Calculated properties

monoclinic AlCdCuS$_{3}$ (space group No. 8); SOGGA; volume per atom: 20 Å³/atom